Fe2O(SO4)2 [C2/m]; harmonic phonons (r²SCAN+U, with PBEsol+U's Born charges); lowest optical phonon frequency at Γ from r2SCAN+U (negative if imaginary): 13 cm-1; highest Γ-point phonon frequency without LO-TO splitting (r2SCAN+U): 1208 cm-1; minimum phonon frequency over cell-doubling q-points calculated with r2SCAN+U (negative values indicate imaginary modes): -15 cm-1; r2SCAN+U most negative phonon frequency (0 if no imaginary modes): -18 cm-1; highest lattice vibrational frequency from r2SCAN with a Hubbard U correction: 1271 cm-1
Mg5TeSe4 [I-4m2]; G0W0 with spin-orbit coupling; theoretical energy gap: 3.66 eV
AgPN2 [I-42d]; r²SCAN with independent particles and HSE06's gap, where absorption reaches 1 per μm (remark: by direct transitions alone, 1.03 eV above the indirect gap); optical absorption edge taken at α = 1 μm⁻¹: 4.41 eV
Ti₃Ge₇O₂₀ [Cmmm, No. 65]; r2SCAN; crystallographic density Dx: 5.55 g/cm^3; E_compound − E_competing phases: 31 meV atom⁻¹; cohesive energy Ec: 5.48 eV/atom
magnesium manganese orthosilicate olivine; r²SCAN+U with independent particles and r²SCAN+U's gap, at 589 nm; Δn at 589 nm (for hν < direct Eg): 0.006; n at 589 nm (for ħω < direct Eg): 1.77
Ce₃Pt₃Bi₄ [I-43d, No. 220]; HSE06; theoretical energy gap: 0.00 eV; vs lab value: band gap = 0.01 eV (single crystal, approximate, twice the activation energy, above about 50 K, activated resistivity)
NiAuGe2 [P-3m1], (01-11) surface, no spin; r2SCAN; surface energy σ: 1.11 J m⁻²
iridarsenite (iridium diarsenide), temperature: 300, mass of: Ir, mass: 74.9; Boltzmann equation in the hybrid HSE06, with Ir's mass set to 74.9; coherence fraction κC/κL at 300 K (HSE06 phonon BTE, one element's mass changed): 0.21 %; proportion of heat-carrying phonon scattering due to 4-phonon interactions at 300 K (Peierls-Boltzmann equation, HSE06 hybrid functional, one element assigned a different mass): 3.3 %; 50% heat accumulation mean free path Λ50 at 300 K from the Boltzmann transport equation (HSE06, mass substitution on one element): 128.4 nm; a-axis lattice thermal conductivity at 300 K (BTE, HSE06, atomic mass of one element modified): 44.84 W m⁻¹ K⁻¹; HSE06 phonon thermal conductivity in the b direction at 300 K from Boltzmann transport theory with one element's mass artificially altered: 51.24 W m⁻¹ K⁻¹; c-axis κL at 300 K (HSE06, phonon BTE, one element's mass modified): 49.32 W m⁻¹ K⁻¹
Ti2Mo2C3 [C2/m]; PBEsol; G: 163 GPa; elastic modulus: 401 GPa
Cu₂CdSiTe₂S₂ [Fmm2, No. 42]; HSE06; net magnetization: 0.00 μB per atom
CuGePS [R3m]; r²SCANh; mean atomic volume: 18.6 Å³/atom
chalcopyrite ZGP [I-42d, No. 122]; r²SCAN+rVV10; crystallographic density Dx: 4.21 g/cm^3; E_compound − E_competing phases: -44 meV atom⁻¹; cohesive energy Ec: 3.49 eV/atom; vs lab value: density = 4.12 g/cm³ (single crystal)
ScRu6P4 [P-6m2], wavelength: 633, thickness: 10; r²SCAN, from the optical spectrum; free-carrier plasma energy: 3.05 eV
Nd₄Sb₃(321) surface [I-43d, No. 220]; r²SCAN+rVV10; surface energy σ: 1.12 J m⁻²
MgTaN2 [R-3m]; r2SCAN; enthalpy of formation: -1.27 eV/atom
BaZnAsF [P4/nmm], temperature: 480; Boltzmann equation in r²SCAN; κl,avg (480 K, phonon BTE, r2SCAN): 2.53 W m⁻¹ K⁻¹; smallest eigenvalue of the κL tensor at 480 K (r2SCAN-BTE): 1.95 W m⁻¹ K⁻¹; highest-to-lowest directional ratio of lattice thermal conductivity κl at 480 K obtained by solving the BTE with r2SCAN force constants: 1.45; mean phonon Γ/ω at 480 K (r2SCAN BTE): 4.05 %; fractional contribution of intermode tunnelling to κph at T = 480 K from the phonon Boltzmann equation in r2SCAN: 6.51 %
ZnIn₂Te₄ (zinc indium telluride) [I-4, No. 82]; r²SCAN, of the electrons alone, at long wavelengths; linear birefringence: 0.016; index of refraction: 2.921
Ag₂In₂TeS₃ [C2, No. 5]; Boltzmann equation in r²SCAN; wave-like tunneling fraction of the lattice thermal conductivity at 300 K calculated with r2SCAN: 12.18 %; highest-to-lowest directional ratio of lattice thermal conductivity κl at 300 K obtained by solving the BTE with r2SCAN force constants: 1.36; smallest eigenvalue of the κL tensor at 300 K (r2SCAN-BTE): 0.69 W m⁻¹ K⁻¹; mean relative phonon linewidth at 300 K (r2SCAN): 4.3 %; κl,avg (300 K, phonon BTE, r2SCAN): 0.78 W m⁻¹ K⁻¹
Ta₂O₅ (tantalum(V) oxide) [Pmmn, No. 59], gap: HSE06, wavelength: 589, thickness: 500; r²SCAN with independent particles and HSE06's gap, at long wavelengths; zero-frequency IPA refractive index n(0): 2.07; static birefringence Δn (IPA): 0.246; vs lab value: Ta2O5 (phase not stated): refractive index = 2.28 (at 400 nm)
HfZn [Pm-3m]; r2SCAN; bulk modulus B: 126 GPa
1T-TiSe2 [P-3m1]; r²SCAN+rVV10, with independent particles; 365 nm k value of the film: 1.61; n_film(365 nm): 3.21
Zn₃TeSe₂ [Cc, No. 9], temperature: 900, bands: hse06, carriers: holes, doping: 19; r²SCAN's bands fitted to HSE06's (without spin-orbit coupling); electronic gap of the bands employed (HSE06 hybrid functional): 2.13 eV
InAs₂Te(113) surface [P4/mmm, No. 123]; r²SCAN+rVV10 (remark: perhaps lowered by a distortion); surface energy σ: 0.17 J m⁻²
Tb₂SeS₂ [Pnma, No. 62]; HSEsol (remark: 4f levels left out); theoretical lowest direct bandgap: 1.02 eV
ordered Hg₀.₂₅Cd₀.₇₅Te [P-43m, No. 215]; r²SCAN+rVV10; net magnetization: 0.00 μB per atom
Ba₃V₄O₁₃ [C2/c, No. 15]; r2SCAN; crystallographic density Dx: 4.05 g/cm^3; E_compound − E_competing phases: 2 meV atom⁻¹; cohesive energy Ec: 6.04 eV/atom
Ta₂Ni₃Se₈ [Pbam, No. 55]; r2SCAN; κL along the highest-κ direction at 300 K (r2SCAN, BTE): 19.03 W m⁻¹ K⁻¹
Al₂Ti₇O₁₅ [C2/m, No. 12]; Meep, on r²SCAN; extinction ratio of the wire-grid polariser at a wavelength of 365 nm: 2.0 dB; WGP transmittance at 365 nm: 92 %
KTbO₂ [R-3m, No. 166]; HSE06, of the electrons alone, at long wavelengths; linear birefringence: 0.134; index of refraction: 1.800
La₆Rh₃Pd(10-11) surface [R3, No. 146]; r2SCAN; surface energy σ: 0.80 J m⁻²
Ba₃ThTe₇ [Imm2, No. 44]; HSE06; theoretical energy gap: 0.74 eV
TlGdMo₂O₈ [Pbcn, No. 60]; r²SCAN+U (remark: without LO-TO splitting); top zone-centre optical mode: 948 cm-1